Simulation summary

| formula | space group | system | theory | remark | energy of the first plasmon for the polarisation of highest conductivity or averaged over polarisations [eV] |
|---|---|---|---|---|---|
| hexagonal Sc<sub>5</sub>P<sub>3</sub> | P6<sub>3</sub>/mcm, #193 | wavelength: 520, thickness: 10 | r2SCAN+rVV10, for the best-conducting or the mean polarisation | above a zero of ε1 at 1.03 eV that is too damped to count | 17.25 |
| tetragonal ordered Mn<sub>2</sub>Ga<sub>0.5</sub>Al<sub>2.5</sub> | P4/mmm, #123 | - | r2SCAN, for the best-conducting or the mean polarisation | above a zero of ε1 at 1.06 eV that is too damped to count | 17.22 |
| Cu2AsS4 | I-42m | - | r2SCAN+rVV10, for the best-conducting or the mean polarisation | above a zero of ε1 at 1.22 eV that is too damped to count | 19.69 |
| La3SnN | Pm-3m | - | r2SCAN, for the best-conducting or the mean polarisation | above a zero of ε1 at 1.51 eV that is too damped to count | 10.96 |
| hexagonal CaCdPb | P-62m, #189 | - | r2SCAN, for the best-conducting or the mean polarisation | above a zero of ε1 at 0.34 eV that is too damped to count | 10.64 |
| Ca3LaIn4 | R-3m | - | r2SCAN+rVV10, for the best-conducting or the mean polarisation | above a zero of ε1 at 1.35 eV that is too damped to count | 10.65 |
| cubic TiNb<sub>3</sub>N<sub>4</sub> | Pm-3m, #221 | - | r2SCAN, for the best-conducting or the mean polarisation | above a zero of ε1 at 3.53 eV that is too damped to count | 16.01 |
| hexagonal CaGaGe | P6<sub>3</sub>/mmc, #194 | wavelength: 555, thickness: 200 | PBEsol, for the best-conducting or the mean polarisation | above a zero of ε1 at 0.43 eV that is too damped to count | 13.56 |
| 1T-palladium disulfide | P-3m1, #164 | - | r2SCAN, for the best-conducting or the mean polarisation | above a zero of ε1 at 0.39 eV that is too damped to count | 5.95 |
| hexagonal Ti<sub>4</sub>SiN<sub>3</sub> | P6<sub>3</sub>/mmc, #194 | - | r2SCAN, for the best-conducting or the mean polarisation | above a zero of ε1 at 3.35 eV that is too damped to count | 14.20 |
| Ti<sub>2</sub>AlC MAX phase | P6<sub>3</sub>/mmc, #194 | - | r2SCAN, for the best-conducting or the mean polarisation | above a zero of ε1 at 1.64 eV that is too damped to count | 16.79 |
| monoclinic Sr<sub>2</sub>AgIn<sub>3</sub> | Cm, #8 | - | r2SCAN, for the best-conducting or the mean polarisation | - | 10.91 |
| trigonal Hf<sub>6</sub>CN<sub>2</sub> | P-31m, #162 | - | r2SCAN, for the best-conducting or the mean polarisation | above a zero of ε1 at 1.42 eV that is too damped to count | 16.89 |
| monoclinic Sc<sub>3</sub>ReO | C2/m, #12 | - | r2SCAN, for the best-conducting or the mean polarisation | above a zero of ε1 at 0.69 eV that is too damped to count | 8.14 |
| rhombohedral Sc<sub>2</sub>O | R-3m, #166 | - | r2SCAN+rVV10, for the best-conducting or the mean polarisation | above a zero of ε1 at 1.98 eV that is too damped to count | 6.13 |
| Tb₂GeSi | #38 | - | r2SCAN, for the best-conducting or the mean polarisation | above a zero of ε1 at 1.45 eV that is too damped to count | 15.11 |
| G-phase Sc<sub>6</sub>Ni<sub>16</sub>Ge<sub>7</sub> | - | - | r2SCAN+rVV10, for the best-conducting or the mean polarisation | above a zero of ε1 at 2.96 eV that is too damped to count | 17.12 |
| cubic Th<sub>3</sub>In | Pm-3m, #221 | - | r2SCAN, for the best-conducting or the mean polarisation | - | 12.17 |
| monoclinic BaPd<sub>3</sub>Sb<sub>2</sub> | C2/m, #12 | - | r2SCAN+rVV10, for the best-conducting or the mean polarisation | above a zero of ε1 at 2.90 eV that is too damped to count | 12.26 |
| rhombohedral Fe<sub>5</sub>Co<sub>2</sub> | R-3m, #166 | - | r2SCAN, for the best-conducting or the mean polarisation | above a zero of ε1 at 2.26 eV that is too damped to count | 6.98 |
| orthorhombic Nb<sub>3</sub>Mo<sub>2</sub>Ru | Cmmm, #65 | - | r2SCAN, for the best-conducting or the mean polarisation | above a zero of ε1 at 1.02 eV that is too damped to count | 10.82 |
| orthorhombic NdIrGeSi | Cmcm, #63 | - | r2SCAN, for the best-conducting or the mean polarisation | above a zero of ε1 at 2.49 eV that is too damped to count | 16.72 |
| Ho3Pt4Al7 | C2/m | - | r2SCAN, for the best-conducting or the mean polarisation | above a zero of ε1 at 3.71 eV that is too damped to count | 16.28 |
| orthorhombic TaCoB<sub>2</sub> | Pnma, #62 | - | r2SCAN, for the best-conducting or the mean polarisation | above a zero of ε1 at 0.14 eV that is too damped to count | 23.41 |